r2SCAN meta-GGA gives an O atom (bonded to 4 In; 2.91 Å from the defect) at an O vacancy with one H 2.1 Å away (charge -1; as H on metal; the missing O was bonded to 3 In; the metals nearest to the vacant site are In at 1.6 Å, In at 1.8 Å, In at 2.1 Å, In at 3.6 Å and In at 3.8 Å) in In2O3 in the amorphous state (remark: such values missed their lab check; a learned potential made the glass; it may ionize in a larger cell; metals trap two of the electrons, and in HSE06 such forms are almost never as stable as charge +1) a NQCC C_Q for ¹⁷O of 2.55 MHz and an electric-field-gradient (EFG) asymmetry η of 0.62. transition-state theory on HSE06-D3(BJ)//r2SCAN+rVV10 gives the reaction GeH3SiH3(g) → GeH2SiH3* + H* (dissociative adsorption) at neighbouring atoms of two dimers in one row (bare Si and bare Si) on bare Si(001) slab with 2×1 surface periodicity (simulation box cross-sectional area: 2.36 nm2) (remark: r2SCAN+rVV10 missed its lab check on barriers) a log10 of the rate constant (s⁻¹) for reaction from the adsorbed state at 800 °C of 10.2 and a log10 of the rate constant (s⁻¹) for reaction from the adsorbed state at 1000 °C of 10.4. LAK on r2SCAN geometries gives a Zn atom (bonded to 3 O at 1.82 to 2.06 Å) in amorphous In-Ga-Zn oxide (In:Ga:Zn = 5:1:6) (defect-free, quenched sample 5) (remark: such values missed their lab check; a learned potential made the glass; the sign means little, as η is near 1) a QCC C_Q for Zn-67 of 52.2 MHz. r2SCAN on r2SCAN+rVV10 geometries predicts that an unsupported (001) nanosheet comprising 6 cationic layers of orthorhombic Pca21-ZrO2 (polar axis c, 1×2 cell, with 2 × (OH⁻ added on the positive face and H⁺ added on the negative face), doped with 1 Y for Zr and 1 interstitial H per 53 Å² cell, dopants in the middle layers) (remark: not checked against measurements; sensitive to the arrangement of H; its sign can depend on which middle layer the dopants took) has a doping-induced change in the vacuum level difference (positive polar surface minus negative polar surface) of -0.08 eV. PBEsol on HSE06 geometries gives Rh incorporated on the Si sublattice (Rh_Si) in 4H-silicon carbide (4H polytype, charge -1, spin 1, on the hexagonal site of Si, about Cs symmetry, nucleus: C with 3 Si at 1.83 Å and 1 Rh at 2.08 Å, 2.08 Å from the atom with the most spin) (remark: the ground state is unsure) an isotropic ¹³C hyperfine coupling constant of 15.0 MHz, a ¹³C anisotropic hyperfine parameter b (A∥ = a + 2b) of 6.55 MHz and a site spin magnetisation (Voronoi-cell integration) of 0.176 electrons. rev-vdW-DF2 gives SiHCl3 adsorbed on Cl-precovered (7.9 nm⁻²) Si-terminated TaSi2(10-12) (slab area 1.53 × 10⁻¹⁴ cm² per cell) (remark: the surface itself rearranges; the layer rearranges into a lower form than its reference; may include a further rebuilding of the surface) a q_Bader(ads) of 0.00 e, an adsorbate-induced work function change of 0.13 eV and a highest adsorbate normal-mode frequency (harmonic approximation) of 2238 cm^-1. ωB97M-V//r2SCAN+rVV10 gives the reaction YI3* → Y vacancy + YI3(g) at a top Y atom (originally bonded to 3 O and 3 F) on fluorinated bixbyite Y2O3(111), with 3.1 F per nm² (1.94 nm² cell) (remark: not checked against measurements; a state may be metastable) an E_des of the etch product of 8.73 eV. r2SCAN meta-GGA gives Mg diffusion along the fcc Al Σ3[1-10](111) STGB (remark: this method missed its lab check) an activation energy Q for diffusion parallel to [1-10], incl. any defect formation of 1.39 eV, an activation energy Q for diffusion parallel to [11-2], incl. any defect formation of 1.39 eV, an activation energy in the easiest direction minus the bulk value of -0.06 eV and a segregation-corrected activation energy difference, Qgb + E_seg − Q_bulk (easiest direction) of -0.09 eV. r2SCAN + transition-state theory gives interstitial H in amorphous In-Ge-O with an In/Ge atomic ratio of 5/1 (155-atom cell, configuration 4) (remark: a learned potential made the glass; not checked against measurements) a ratio of proton to deuteron diffusivity at 100 °C of 1.5, a ratio of proton to deuteron diffusivity at 200 °C of 1.4, a ratio of proton to deuteron diffusivity at 300 °C of 1.4 and a ratio of proton to deuteron diffusivity at 400 °C of 1.4. rev-vdW-DF2//r2SCAN+rVV10 gives the etch step NF3(g) → 2 F (each on 1 Sn) + NF (on 1 O) (NF3 breaking its N-F bond) on clean rutile-type SnO2(110) (simulation box with 1.29 nm² in-plane area) (remark: not checked against measurements; sensitive to the slab's thickness) an activation energy from the adsorbed state of 0.07 eV, a relative TS energy (separated reactants = 0) of -0.27 eV, a reverse barrier of 2.97 eV and an overall reaction barrier, taken as the greatest climb from any state to one after it of 0.07 eV. r2SCAN with HSE06 band edges predicts that Ba on Al's site in CuAu-ordered GaAlAs2 [P-4m2] (an ordered alloy) (remark: a further charge may be stable; this method missed its lab check) has a highest stable charge state of 0.00 e and a lowest stable defect charge state of -1 e. r2SCAN-D4/SMD//B3LYP-D4 with 12 explicit outer waters predicts that aqueous [Ga(C3H2O4)2(H2O)2]⁻ + C3H2O4²⁻ ⇌ [Ga(C3H2O4)3]³⁻ + 2 H2O (ligand, in any protonation state: malonate) (remark: the same calculation in ωB97M-V/SMD missed its lab check; the method's mean absolute error on like measurements is 2.9 log units) has a base-10 logarithm of the binding constant K at 25 °C of -3.3. r2SCAN+rVV10 gives MgCp2 adsorbed on fluorinated rutile TiO2(110), with 5.2 terminal F and 5.2 bridging F per nm² (molecular adsorption, coverage 0.87 nm⁻²) (remark: partly dissociated, with a bond stretched by over 18%; the gap nearly closes, so it's sensitive to the cell and method; the surface is metastable, as it has a lower form) a total Bader charge summed over the adsorbate atoms, net of nuclear charge of 0.99 e, a vacuum-level change caused by the adsorbate of -1.27 eV and an absolute Hirshfeld spin moment of the adsorbate of 1.00 Bohr magnetons. rev-vdW-DF2 gives the reaction HCOOH* → CHOH* + O* on Rh(111) precovered with 1.9 (Cp) per nm² (1.57 nm² cell) (remark: this method missed its lab check on clean surfaces' barriers) an activation barrier for the back reaction starting from separately adsorbed products of 0.77 eV. HSE06 (relaxed in HSE06) gives F on O's site in amorphous In-Ga-Zn oxide (In:Ga:Zn = 3:1:2) (mean over sites) (remark: a learned potential made the glass; not checked against measurements; a lower hop is often missed; one hop doesn't show how mobile it is; the sites that gave a value needn't be typical) a lowest energy barrier for one F jump between sites at charge state +1 of 1.17 eV. HSE06 on r2SCAN geometries gives zinc sulphide (ZnS) [F-43m, cubic] ([111] tensile deformation with full transverse and shear relaxation) (remark: the same calculation in r2SCAN missed its lab check) an ideal tensile strength estimated at the r2SCAN peak strain of 12.0 GPa. LAK on r2SCAN geometries gives an O atom (bonded to 4 Zn at 1.92 to 2.04 Å) in amorphous InZnO_x (In/Zn = 1/2) (defect-free, melt-quenched sample 7) (remark: such values missed their lab check; a learned potential made the glass) a NQCC C_Q for ¹⁷O of -1.05 MHz. PBEsol ΔSCF on r2SCAN+rVV10 geometries gives an N atom (in C4H12NSi; bonded to 2 C and Si) of reacted SiMe3(NMe2) (split into C4H12NSi (on C) and CH3 (on C)) on diamond(100)-2×1, clean, symmetric-dimer model (0.99 nm⁻² coverage) (remark: its lab check passed, but had no case like this; other products may be lower) a N 1s BE (vs. E_vac of the adsorbate-free surface, one-point calibration to experiment) of 404.25 eV. r2SCAN meta-GGA gives an In atom (with a share of the trapped electrons; neighbours O at 2.13, 2.16, 2.16 and 2.58 Å; nearest metal Zn at 2.59 Å; 2.55 Å from the defect) at an O vacancy holding one H (charge -1; as H on metal; the missing O was bonded to 1 In, 1 Ga and 1 Zn; nearest metals Ga at 1.8 Å, Zn at 2.1 Å, In at 2.6 Å, Zn at 3.0 Å and Ga at 3.2 Å) in amorphous phase of In-Ga-Zn-O with 1:2:1 cation stoichiometry (remark: such values missed their lab check, which had only other elements; a learned potential made the glass; it may ionize in a larger cell; metals trap two of the electrons, and in HSE06 such forms are almost never as stable as charge +1) a ¹¹⁵In nuclear quadrupole coupling constant (C_Q) of -290 MHz and an electric-field-gradient (EFG) asymmetry η of 0.31. r2SCAN+rVV10 on rev-vdW-DF2 geometries gives an ordered monolayer of the carboxylic acid C8H8O2 (R-COOH → RCOO* + H*, R = benzyl, H* on a surface anion) on bare m-HfO2(001) surface (remark: this kind of calculation missed its lab check; at one density or more, includes a rearrangement of the surface) a packing density with the lower energy per molecule (2.53 vs. 3.79) of 2.53 molecules/nm². RPBE at r2SCAN's lattice predicts that a vacancy of P next to interstitial H in zinc-blende GaP [F-43m] (charge +2, C3v symmetry) has a defect bond length d_H-Ga from a single-k-point calculation in the 64-site supercell of 1.651 Å. DFT (PBEsol) predicts that a Sb adatom on Zr(0001) (remark: the same calculation in r2SCAN+rVV10 missed its lab check on barriers) has a minimum activation energy for surface diffusion by hopping of 0.150 eV. harmonic transition-state theory on r2SCAN+rVV10//rev-vdW-DF2 predicts that RuOF₄* → RuF₄* + O* on Ru(0001) precovered with 4.9 C₂H₅/nm² (1.02 nm² cell) (remark: the same calculation in rev-vdW-DF2 missed its lab check on clean surfaces' barriers; the layer has a lower arrangement that the search missed; the saddle has no imaginary mode on a rigid slab; the search may have missed a lower arrangement of the layer; any barrier to entering the layer is left out; may be too fast, as any rise to the separated fragments isn't counted) has a common logarithm of the reaction probability per surface collision from the gas phase at 300 °C, layer blocking not included of 0.0. r2SCAN+rVV10 gives one Ar atom in Hf2Si2O5N2 in the amorphous state (at one cell's bottleneck, in a ring of 1 Hf, 5 Si, 4 N and 2 O atoms, centred 2.06 Å from the nearest atom of the undisturbed glass, closest contact Ar to O 2.43 Å) (remark: not checked against measurements; a learned potential made the glass; the energy may include a settling of the glass) an overall diffusion barrier along the optimal minimum-energy path (MEP) through the glass, referenced to the lowest-energy site of 2.73 eV. PBEsol ΔSCF on r2SCAN+rVV10 geometries gives a surface Zn atom (bonded to O and 2 F, and to F of the adsorbate; 1.2 Å below the adsorbate-free surface's top heavy atom) beside intact adsorbed MoF6 on fluorinated wurtzite-phase ZnO(10-10) carrying 11.9 F/nm² (0.75 nm⁻² coverage) (remark: its lab check passed, but had no case like this; the surface is metastable, as it has a lower form; partly dissociated, with a bond stretched by over 18%; at best metastable, as a reacted form is lower; a bond of the surface opens) a Zn 2p3/2 chemical shift referenced to the substrate's own Zn 2p3/2 line of 0.37 eV. LAK ΔSCF on r2SCAN geometries gives an O atom (of a hydroxyl; neighbours Zn at 2.04 Å (which has 5 O), Zn at 2.10 Å (4 O), Zn at 2.15 Å (4 O), In at 2.63 Å (4 O); H at 0.988 Å; 0.99 Å from the defect) at interstitial H (charge -1; as a hydroxyl; nearest metals Zn at 2.3 Å, Zn at 2.4 Å, Zn at 2.5 Å, Zn at 2.5 Å and Zn at 2.5 Å) in amorphous InZnO_x (In/Zn = 1/3) (remark: a learned potential made the glass; it may ionize in a larger cell; metals trap two of the electrons, and in HSE06 such forms are almost never as stable as charge +1; without the cell's charged background, about 0.2 eV higher per unit of positive charge) an O 1s chemical shift in binding energy, referenced to the average of all O sites in the defect-free film of 1.50 eV. optB88-vdW//rev-vdW-DF2 gives the reaction Mo(CO)2(NO)* → Mo(CO)2* + NO* on Mo(110) (remark: the same calculation in rev-vdW-DF2 missed its lab check; the barrier may be far too high, as the path may not begin at the reactant's lowest pose; no saddle, as the path falls straight to the products) an Ea along the proposed path (from the adsorbed reactant) of 0.66 eV. HSE06 hybrid DFT predicts that the C–Sr complex (C_O–Sr_Hf) in HZO (HfZrO4) [Pc, monoclinic] (polar orthorhombic phase, Hf and Zr in alternate (001) planes, charge -1, spin 1/2, on the O site with 2 Hf and 1 Zr at a mean 2.11 Å, about C1 symmetry, nucleus: O with 2 Zr at 2.05 to 2.18 Å and 1 Hf at 2.12 Å, 2.83 Å from the atom with the most spin) has a Np↑ − Np↓ in the atom's PAW sphere of 0.017 electrons. CCSD(T)//ωB97X-D3(BJ) gives the gas-phase dissociative ionization e⁻ + SeH(NHtBu) → Se(NHtBu)⁺ + H + 2 e⁻ (remark: not checked against measurements) a thermochemical threshold at 0 K of 10.40 eV. HSE06 hybrid DFT predicts that a regular Si-Si bond with added NH near the interface of SiO2 on Si(001) (0.2 Å into the amorphous SiO2 from interface 2) (remark: one site in one model; a lower structure may be missing; not checked against measurements) has an EB vs. free NH radical, positive if bound, constant charge 0 of 4.50 eV, a binding energy (bound if positive) w.r.t. the free NH radical, p-type limit with EF at the VBM of Si of 4.50 eV, a binding energy (positive if bound) relative to a free NH radical, Fermi level at mid-gap of Si of 4.50 eV and a binding energy of NH relative to the free radical (positive = bound), Fermi energy at the Si conduction band edge of 4.50 eV. rev-vdW-DF2 predicts that AlCl3 on the CO-modified RuAl(100) slab (aluminum termination, initial CO surface density 11.2 per nm²) (slab area 1.07 × 10⁻¹⁴ cm² per cell) (remark: this method missed its lab check on clean surfaces; it may split as it lands) has an Ead (negative = bound) of -0.29 eV. HSE06 on r2SCAN geometries predicts that an In atom (neighbours O at 2.08, 2.12, 2.13, 2.16 and 2.19 Å; nearest metal In at 3.07 Å; 2.2 Å from the defect) at an O vacancy (charge +1; the missing O was bonded to 2 In and 1 Ga; nearest metals In at 1.8 Å, In at 2.2 Å, Ga at 2.8 Å, In at 3.2 Å and In at 3.5 Å) in amorphous phase of In-Ga-Zn-O with 10:1:1 cation stoichiometry (remark: a learned potential made the glass; it may ionize in a larger cell; this form is never the stable one in HSE06) has a spin-up minus spin-down s-electron count in the atomic PAW sphere of 0.005 electrons, a np↑ − np↓ within the atomic PAW sphere of 0.007 electrons and a nd↑ − nd↓ in the atom's PAW sphere of 0.005 electrons.